SG4 gives the (110) surface of Lu4Hf3O12 in P-1 (7.8 Å film) (remark: doubtful: it includes the strain energy of another functional's geometry) a surface formation energy of 1.20 J m⁻².
PET-OMAD-S (machine-learned potential) predicts that the (110) surface plane of tetragonal AuKC₂ in #123 (film 14.9 angstroms in thickness) has a surface formation energy of 0.13 J m⁻².
PBEsol gives the (100) surface plane of orthorhombic Ni₁₂Co₅Fe in #65 (film 10.4 angstroms in thickness) a surface formation energy of 2.78 J m⁻².
PBEsol gives the (110) surface plane of tetragonal AlFe₂ in #141 (film 7.6 angstroms in thickness) a surface formation energy of 2.48 J m⁻².
PBEsol predicts that the (101̄0) surface plane of rhombohedral GaRu₃Sc₄ in #166 (film 5.2 angstroms in thickness) has a surface formation energy of 2.03 J m⁻².
MACE-MPA-0 (machine-learned potential) gives the (11-20) surface of Nb4W2Mo3 in P-3m1 (6.8 Å film) a surface formation energy of 2.68 J m⁻².
HISS predicts that the (001) surface of Co2Al3 in I4/mmm (14.1 Å film) (remark: doubtful: it includes the strain energy of another functional's geometry) has a surface formation energy of 1.30 J m⁻².
HSE06 predicts that the (111) surface plane of L12 Ir₃U (film 4.6 angstroms in thickness) (remark: doubtful: it includes the strain energy of another functional's geometry) has a surface formation energy of 2.38 J m⁻².
r2SCAN predicts that the (101̄0) surface plane of trigonal Zn₂CdS₃ in #157 (film 17.5 angstroms in thickness) has a surface formation energy of 0.44 J m⁻².
r2SCAN predicts that the (010) surface of Sr2ScBiO6 in P21/c (8.7 Å film) has a surface formation energy of 1.28 J m⁻².
PBEsol predicts that the (001) surface plane of monoclinic Cr₂NiS₄ in #12 (film 5.1 angstroms in thickness) has a surface formation energy of 1.21 J m⁻².
r2SCAN predicts that the (110) surface plane of orthorhombic W₂TaHfSi₂ in #42 (film 4.4 angstroms in thickness) has a surface formation energy of 2.25 J m⁻².
PET-OMAD-S (machine-learned potential) gives the (010) surface plane of monoclinic SnMg₃SrN₄ in #8 (film 5.2 angstroms in thickness) a surface formation energy of 1.57 J m⁻².
PET-OMat-S (machine-learned potential) gives the (110) surface of TiCoNiCu in P4mm (4.2 Å film) a surface formation energy of 1.79 J m⁻².
r2SCAN gives the (001) surface of TlMnCl3 in Pnma (14.4 Å film) a surface formation energy of 0.15 J m⁻².
HISS gives the (110) surface plane of tetragonal Pd₄ZrCa₃ in #123 (film 4.8 angstroms in thickness) (remark: doubtful: it includes the strain energy of another functional's geometry) a surface formation energy of 0.79 J m⁻².